{"formula": "amorphous Al46La38Hf16 oxide", "xc": "r2SCAN+rVV10", "remark": "a learned potential made the glass", "density [g/cm³]": 5.59}
{"formula": "amorphous In67Zn18Sn15 oxide", "xc": "r2SCAN with HSE06's shift", "remark": "a learned potential made the glass", "refractive index at 633 nm": 2.124}
{"formula": "non-crystalline Si0.6Mg0.4O1.6", "xc": "r2SCAN+rVV10", "remark": "a learned potential made the glass", "harmonic heat capacity (500 K) [J/(g K)]": 1.01, "harmonic heat capacity (600 K) [J/(g K)]": 1.07}
{"formula": "amorphous Hf64Sc28Al8 oxynitride with 22% N", "xc": "r2SCAN+rVV10", "remark": "a learned potential made the glass", "mean Born charge (Al) [e]": 2.83, "mean Born charge (Hf) [e]": 4.83, "mean Born charge (N) [e]": -3.13, "mean Born charge (O) [e]": -2.55, "mean Born charge (Sc) [e]": 3.81}
{"formula": "non-crystalline Zn0.38Ga0.37In0.25O1.31", "xc": "r2SCAN+rVV10", "remark": "a learned potential made the glass", "density [g/cm³]": 5.714, "Young's modulus [GPa]": 94.010, "mean coordination of the cations": 4.614, "mean bond length [Å]": 1.997, "formation energy [eV/atom]": -1.780}
{"formula": "non-crystalline Ga0.45Sn0.35Zn0.2O1.575", "xc": "r2SCAN+rVV10", "remark": "a learned potential made the glass", "mean Born charge (Ga) [e]": 3.05, "mean Born charge (O) [e]": -2.05, "mean Born charge (Sn) [e]": 4.06, "mean Born charge (Zn) [e]": 2.21}
{"formula": "non-crystalline Si0.56Ge0.23Na0.21O1.685", "xc": "r2SCAN with HSE06's shift", "remark": "a learned potential made the glass", "calculated Tauc gap [eV]": 5.624, "refractive index at 633 nm": 1.517}
{"formula": "amorphous Zr40Al34Hf26 oxide", "xc": "r2SCAN+rVV10", "remark": "a learned potential made the glass", "density [g/cm³]": 5.950, "Young's modulus [GPa]": 142.839, "mean coordination of the cations": 5.820, "mean bond length [Å]": 2.039, "formation energy [eV/atom]": -3.534}
{"formula": "amorphous B62Ge20Ti18 oxide", "xc": "r2SCAN+rVV10", "remark": "a learned potential made the glass", "density [g/cm³]": 2.631, "Young's modulus [GPa]": 36.522, "mean coordination of the cations": 3.536, "mean bond length [Å]": 1.565, "formation energy [eV/atom]": -2.475}
{"formula": "amorphous Si51C21N15H13 at 2.253 g/cm³", "xc": "r2SCAN with HSE06's shift", "remark": "a learned potential made the glass; this method failed a lab check: refractive index", "refractive index at 633 nm": 2.764}
{"formula": "non-crystalline Hf0.53Al0.39Nb0.08O1.845", "xc": "r2SCAN+rVV10", "remark": "a learned potential made the glass", "density [g/cm³]": 6.97}
{"formula": "a-Cu57Ta37Zr6", "xc": "r2SCAN meta-GGA", "remark": "a learned potential made the glass; the alloy has partly unmixed; this method failed its lab check", "total thermal conductivity at 300 K [W/(m K)]": 5.37, "electronic thermal conductivity at 300 K [W/(m K)]": 4.79, "vibrational thermal conductivity at 300 K [W/(m K)]": 0.58}